Ti substituting for Al at the Σ3 (111)[1-10] symmetric tilt grain boundary in CsCl-type RhAl, one solute atom per 0.61 nm² | r²SCAN (remark: not checked against measurements) | E_seg at the most stable segregation site, relative to a substitutional site in bulk RhAl (negative if bound) -0.18 eV